Task: estimate the r2SCAN meta-GGA result for Sr2NiAu (Amm2, No. 38).
Answer: imaginary part of the dielectric constant due to interband transitions at 0.5 eV 20, imaginary part of the dielectric constant due to interband transitions at 0.75 eV 26, imaginary part of the dielectric constant due to interband transitions at 1 eV 18, imaginary part of the dielectric constant due to interband transitions at 1.25 eV 18, imaginary part of the dielectric constant due to interband transitions at 1.5 eV 17 and imaginary part of the dielectric constant due to interband transitions at 2 eV 14

Q: What does r2SCAN meta-GGA give for Ra2BiIrO6 (Fm-3m, No. 225)?
A: The imaginary part of the dielectric constant due to interband transitions at 0.5 eV is 2.9, the imaginary part of the dielectric constant due to interband transitions at 0.75 eV is 0.20, the imaginary part of the dielectric constant due to interband transitions at 1 eV is 0.46, the imaginary part of the dielectric constant due to interband transitions at 1.25 eV is 0.57, the imaginary part of the dielectric constant due to interband transitions at 1.5 eV is 0.44 and the imaginary part of the dielectric constant due to interband transitions at 2 eV is 0.45.

Task: estimate the r2SCAN meta-GGA result for Ti7Bi2 (P-62m, No. 189).
Answer: imaginary part of the dielectric constant due to interband transitions at 0.5 eV 59, imaginary part of the dielectric constant due to interband transitions at 0.75 eV 49, imaginary part of the dielectric constant due to interband transitions at 1 eV 39, imaginary part of the dielectric constant due to interband transitions at 1.25 eV 34, imaginary part of the dielectric constant due to interband transitions at 1.5 eV 29 and imaginary part of the dielectric constant due to interband transitions at 2 eV 24

Q: What does r2SCAN meta-GGA give for Mg3Pt2Ag (P4/mmm, No. 123)?
A: The imaginary part of the dielectric constant due to interband transitions at 3 eV is 7.3 and the imaginary part of the dielectric constant due to interband transitions at 5 eV is 4.3.

Q: What does r2SCAN meta-GGA give for Ta4GaGeC2 (P-6m2, No. 187)?
A: The imaginary part of the dielectric constant due to interband transitions at 3 eV is 16 and the imaginary part of the dielectric constant due to interband transitions at 5 eV is 11.

Task: estimate the r2SCAN+rVV10 result for Ni5SnTe2 (I4/mmm, No. 139).
Answer: imaginary part of the dielectric constant due to interband transitions at 0.5 eV 41, imaginary part of the dielectric constant due to interband transitions at 0.75 eV 42, imaginary part of the dielectric constant due to interband transitions at 1 eV 39, imaginary part of the dielectric constant due to interband transitions at 1.25 eV 40, imaginary part of the dielectric constant due to interband transitions at 1.5 eV 29 and imaginary part of the dielectric constant due to interband transitions at 2 eV 18

Q: What does r2SCAN+rVV10 give for Y4GeTe2Se (P2/m, No. 10)?
A: The imaginary part of the dielectric constant due to interband transitions at 0.5 eV is 17, the imaginary part of the dielectric constant due to interband transitions at 0.75 eV is 7.4, the imaginary part of the dielectric constant due to interband transitions at 1 eV is 4.7, the imaginary part of the dielectric constant due to interband transitions at 1.25 eV is 7.7, the imaginary part of the dielectric constant due to interband transitions at 1.5 eV is 5.7 and the imaginary part of the dielectric constant due to interband transitions at 2 eV is 7.3.

Q: What does r2SCAN meta-GGA give for CaAg4Au4 (I4/mmm, No. 139)?
A: The imaginary part of the dielectric constant due to interband transitions at 0.5 eV is 68, the imaginary part of the dielectric constant due to interband transitions at 0.75 eV is 36, the imaginary part of the dielectric constant due to interband transitions at 1 eV is 25, the imaginary part of the dielectric constant due to interband transitions at 1.25 eV is 20, the imaginary part of the dielectric constant due to interband transitions at 1.5 eV is 14 and the imaginary part of the dielectric constant due to interband transitions at 2 eV is 8.9.

Q: What does r2SCAN meta-GGA give for TaWB (Cmcm, No. 63)?
A: The imaginary part of the dielectric constant due to interband transitions at 3 eV is 18 and the imaginary part of the dielectric constant due to interband transitions at 5 eV is 16.

Task: estimate the r2SCAN meta-GGA result for L10 AgAu (P4/mmm).
Answer: imaginary part of the dielectric constant due to interband transitions at 0.5 eV 16, imaginary part of the dielectric constant due to interband transitions at 0.75 eV 8.5, imaginary part of the dielectric constant due to interband transitions at 1 eV 6.6, imaginary part of the dielectric constant due to interband transitions at 1.25 eV 7.3, imaginary part of the dielectric constant due to interband transitions at 1.5 eV 3.9 and imaginary part of the dielectric constant due to interband transitions at 2 eV 1.2

Q: What does r2SCAN meta-GGA give for Nb2MnRu (Fm-3m)?
A: The imaginary part of the dielectric constant due to interband transitions at 3 eV is 21 and the imaginary part of the dielectric constant due to interband transitions at 5 eV is 18.

Task: estimate the r2SCAN meta-GGA result for Ca2Pt4CuGa3 (P-4m2, No. 115).
Answer: imaginary part of the dielectric constant due to interband transitions at 0.5 eV 95, imaginary part of the dielectric constant due to interband transitions at 0.75 eV 52, imaginary part of the dielectric constant due to interband transitions at 1 eV 37, imaginary part of the dielectric constant due to interband transitions at 1.25 eV 31, imaginary part of the dielectric constant due to interband transitions at 1.5 eV 26 and imaginary part of the dielectric constant due to interband transitions at 2 eV 17

Task: estimate the r2SCAN meta-GGA result for Ag2Ga3 (P-3m1).
Answer: imaginary part of the dielectric constant due to interband transitions at 0.5 eV 86, imaginary part of the dielectric constant due to interband transitions at 0.75 eV 69, imaginary part of the dielectric constant due to interband transitions at 1 eV 36, imaginary part of the dielectric constant due to interband transitions at 1.25 eV 23, imaginary part of the dielectric constant due to interband transitions at 1.5 eV 20 and imaginary part of the dielectric constant due to interband transitions at 2 eV 19

Q: What does r2SCAN meta-GGA give for Rb2In7Bi (P-4m2, No. 115)?
A: The imaginary part of the dielectric constant due to interband transitions at 3 eV is 14 and the imaginary part of the dielectric constant due to interband transitions at 5 eV is 3.5.

Task: estimate the r2SCAN meta-GGA result for Sr3Au2Sn7 (P2/m, No. 10).
Answer: imaginary part of the dielectric constant due to interband transitions at 3 eV 13 and imaginary part of the dielectric constant due to interband transitions at 5 eV 4.6

Q: What does r2SCAN+rVV10 give for La4IrPtI2 (P2/m, No. 10)?
A: The imaginary part of the dielectric constant due to interband transitions at 3 eV is 6.1 and the imaginary part of the dielectric constant due to interband transitions at 5 eV is 8.0.

Q: What does r2SCAN meta-GGA give for Hf5MoZn4 (P4/mmm)?
A: The imaginary part of the dielectric constant due to interband transitions at 3 eV is 17 and the imaginary part of the dielectric constant due to interband transitions at 5 eV is 8.2.

Q: What does r2SCAN meta-GGA give for Fe4Zn5 (I4/mmm, No. 139)?
A: The imaginary part of the dielectric constant due to interband transitions at 0.5 eV is 51, the imaginary part of the dielectric constant due to interband transitions at 0.75 eV is 35, the imaginary part of the dielectric constant due to interband transitions at 1 eV is 24, the imaginary part of the dielectric constant due to interband transitions at 1.25 eV is 19, the imaginary part of the dielectric constant due to interband transitions at 1.5 eV is 17 and the imaginary part of the dielectric constant due to interband transitions at 2 eV is 15.

Q: What does r2SCAN meta-GGA give for La2PdGa7 (P-4m2)?
A: The imaginary part of the dielectric constant due to interband transitions at 0.5 eV is 74, the imaginary part of the dielectric constant due to interband transitions at 0.75 eV is 55, the imaginary part of the dielectric constant due to interband transitions at 1 eV is 46, the imaginary part of the dielectric constant due to interband transitions at 1.25 eV is 39, the imaginary part of the dielectric constant due to interband transitions at 1.5 eV is 33 and the imaginary part of the dielectric constant due to interband transitions at 2 eV is 30.

Task: estimate the r2SCAN meta-GGA result for V12Pt3Si (Pmmm, No. 47).
Answer: imaginary part of the dielectric constant due to interband transitions at 0.5 eV 104, imaginary part of the dielectric constant due to interband transitions at 0.75 eV 76, imaginary part of the dielectric constant due to interband transitions at 1 eV 66, imaginary part of the dielectric constant due to interband transitions at 1.25 eV 55, imaginary part of the dielectric constant due to interband transitions at 1.5 eV 48 and imaginary part of the dielectric constant due to interband transitions at 2 eV 41

Q: What does r2SCAN meta-GGA give for Ta5Mo (P2/m)?
A: The imaginary part of the dielectric constant due to interband transitions at 3 eV is 17 and the imaginary part of the dielectric constant due to interband transitions at 5 eV is 16.

Task: estimate the r2SCAN meta-GGA result for Sr4Au3Bi (I4/mmm, No. 139).
Answer: imaginary part of the dielectric constant due to interband transitions at 0.5 eV 17, imaginary part of the dielectric constant due to interband transitions at 0.75 eV 8.1, imaginary part of the dielectric constant due to interband transitions at 1 eV 8.2, imaginary part of the dielectric constant due to interband transitions at 1.25 eV 14, imaginary part of the dielectric constant due to interband transitions at 1.5 eV 12 and imaginary part of the dielectric constant due to interband transitions at 2 eV 18

Task: estimate the r2SCAN+rVV10 result for CsCuPaS4 (P2_1/m, No. 11).
Answer: imaginary part of the dielectric constant due to interband transitions at 3 eV 4.3 and imaginary part of the dielectric constant due to interband transitions at 5 eV 3.9

Q: What does r2SCAN meta-GGA give for Sc3Au11 (Immm, No. 71)?
A: The imaginary part of the dielectric constant due to interband transitions at 3 eV is 12 and the imaginary part of the dielectric constant due to interband transitions at 5 eV is 7.0.